DFT results

compound & space group & system & method & remark & result \\
\hline
the reaction Al(Me-amd)* → Al* + Me-amd* on Al/Cu-terminated η2-CuAl(001) (axes b < c < a) & - & Me-amd: N,N'-dimethylacetamidinate & harmonic transition-state theory on RPBE//rev-vdW-DF2 & the barrier may be far too high, as the path may not begin at the reactant's lowest pose; DFT didn't follow the whole path & log10 of the forward rate constant in s⁻¹ (200 °C) 10.6; log10 of the forward rate constant in s⁻¹ (300 °C) 11.2; log10 of the forward rate constant in s⁻¹ (400 °C) 11.6; log10 of the backward rate constant in s⁻¹ (300 °C, per site at unit coverages) 2.9 \\
amorphous Ga2O3 & - & Ga atom (bonded to 4 O; 3.80 Å from the defect) at an O vacancy (charge 0; the missing O was bonded to 2 Ga; nearest metals Ga at 1.4 Å, Ga at 1.6 Å, Ga at 2.7 Å, Ga at 3.6 Å and Ga at 3.6 Å) & LAK on r2SCAN geometries & such values missed their lab check; a learned potential made the glass & quadrupole coupling C_Q of ⁷¹Ga -19.0 MHz \\
the aqueous oxidation of the In-P bond of InCl2(H2O)-PH2 (a cluster model of InP) by Br2 & - & 3 further explicit waters, etchant at 1 mol/L, an alternative to the lowest path found, multistep oxidation & PBE0-D3(BJ)/SMD//B3LYP-D4 & this method missed its lab check; rough, as a constrained structure stands in for a saddle; the metal has fewer neighbors than in many solids, so may react far more easily than its film; the metal may hold too few waters; ωB97M-V's barriers on metals are below measured ones & Gibbs energy barrier at 25 °C (largest rise from the reactants or any minimum reached first) 21.6 kJ/mol \\
unterminated rutile TiO$_2$(110) & - & recoil ejection of Ti from the surface, titanium at a depth of 1.44 Å from the slab's highest atom, attached through 5 Ti–O bonds, recoiling perpendicularly outward, 0 K, 1.15 nm² cell & r2SCAN molecular dynamics & not checked against measurements; the free atom's calculated spin isn't the real one's & outward kinetic energy left to the Ti once it has escaped (estimated after a recoil of 27.24 eV) 0.84 eV; outward kinetic energy left to the Ti once it has escaped (estimated after a recoil of 29.53 eV) 3.88 eV \\
hydroxylated α-cristobalite SiO$_2$(101) (single silanols, 4.9 OH/nm²) & - & band of the O-H stretch of OH bonded to Si (one mode per cell) at the reacting site before the step O-SiMe3* + Sn(NMe2)4 → O-Sn(NMe2)3* + SiMe3(NMe2) (earlier: SiMe3(NMe2) binds at O-H and loses NMe2 as HNMe2), cell area 1.6 nm² & DFT-PBEsol & such values missed their lab check in r2SCAN+rVV10 & harmonic wavenumber 3652 cm-1 \\
amorphous indium-zinc oxide (1:2 In:Zn) & - & O atom (bonded to 1 In and 3 Zn; 3.23 Å from the defect) at interstitial H (charge +1; as a hydroxyl; nearest metals Zn at 2.3 Å, Zn at 2.5 Å, In at 2.7 Å, In at 2.7 Å and In at 2.7 Å) & HSE06 on r2SCAN geometries & such values missed their lab check; a learned potential made the glass & quadrupole coupling C_Q of ¹⁷O 1.81 MHz \\
O₂Si≡Si• centre near the SiO$_2$/Si(111) interface & - & 1.4 Å into the amorphous SiO2 from interface 1, total charge 0, reaction: Si• + H2O → Si-OH + H & r2SCAN+rVV10 & one path at one site in one model; the bonds that change differ from those named; the released atom ends up bonded, not free; an end point may not be fully relaxed; only one step of a longer route, starting from an intermediate; not checked against measurements & reverse barrier 0.67 eV \\
gas-phase dissociative electron attachment e⁻ + RhCp(vtms)(CO) → RhCp(CO)⁻ + SiMe3(vinyl) & - & vtms: vinyltrimethylsilane & B2GP-PLYP-D3(BJ)//ωB97X-D3(BJ) & not checked against measurements & thermochemical threshold energy at 0 K 0.69 eV \\
hydrogen ingress at the (111) face of palladium & - & adsorbed hydrogen at 15.1 atoms per nm² (9 per cell), only the most loosely bound atom leaving the adlayer, from its most favorable surface site to its most favorable site at most 2.15 Å below the surface & r2SCAN+rVV10 on rescaled rev-vdW-DF2 geometries & not checked against measurements & overall barrier (without zero-point energy) 0.50 eV \\
AlH$_3$(N(CH$_3$)$_3$)* → AlH$_2$(N(CH$_3$)$_3$)* + H* on Ru(0001) precovered with 11.8 F per nm² & - & surface cell area 1.02 nm² & harmonic transition-state theory on rev-vdW-DF2 & this method missed its lab check on clean surfaces' barriers; an adsorbed state may be short-lived; it may split as it lands; the saddle has no imaginary mode on a rigid slab; the saddle is mainly another motion than the bond's breaking; may be too fast, as any rise to the separated fragments isn't counted & log10 of the forward rate constant in s⁻¹ (200 °C) 12.2; log10 of the forward rate constant in s⁻¹ (300 °C) 12.2; log10 of the forward rate constant in s⁻¹ (400 °C) 12.2 \\
bixbyite (Ia-3) In$_2$O$_3$ with a hydroxylated (111) face carrying bridging OH at an areal density of 3.4 nm⁻² & - & C atom (in C8H25HfN4; bonded to 3 H and N; one of 8 alike) of reacted Hf(NMe2)4 (turned into C8H25HfN4 (with H from the slab, on In and O)), coverage = 0.56/nm2 & r2SCAN ΔSCF on r2SCAN+rVV10 geometries & not checked against measurements; other products may be lower & core-level C 1s binding-energy shift (relative to C bonded to 3 H and N in gaseous Hf(NMe2)4, a mean over 8 such atoms) -1.10 eV; initial-state part of the C 1s shift (relative to C bonded to 3 H and N in gaseous Hf(NMe2)4, a mean over 8 such atoms) -0.19 eV; final-state (screening) part of the C 1s shift (relative to C bonded to 3 H and N in gaseous Hf(NMe2)4, a mean over 8 such atoms) -0.91 eV \\
rhombohedral lanthanum aluminate & R$\bar{3}$c, No. 167 & F$_{\mathrm{O}}$–Sr$_{\mathrm{La}}$ pair, charge 0, atom: F with 2 Al at 2.01 to 2.02 Å, 1 Sr at 2.54 Å and 3 La at 2.75 to 2.91 Å, part of the defect & DFT-r2SCAN & - & Bader charge of F (ground state) -0.91 e \\